## Br₄CsFr₃I₄ (space group Amm2)
r2SCAN meta-GGA results
formation energy: -1.36 eV/atom

## Cl₅CoCs₂F (space group I4mm)
DFT (PBEsol) results
formation energy: -1.44 eV/atom

## CsN₂V (space group Fd-3m)
r2SCAN meta-GGA results
formation energy: -0.97 eV/atom

## RbSnSb (space group R3m)
WC results
formation energy: -0.39 eV/atom

## HfNa₂Rb₂Te₄ (space group C222)
HSE06 hybrid DFT results
formation energy: -1.09 eV/atom

## AlCo₂Si₂ (space group P-3m1)
r²SCAN-L results
formation energy: -0.45 eV/atom

## SSc₄ (space group R-3m)
MS1 results
formation energy: -0.72 eV/atom

## AlCu₄W (space group Cmmm)
MS2 results
remark: doubtful: it includes the strain energy of another functional's geometry
formation energy: 0.12 eV/atom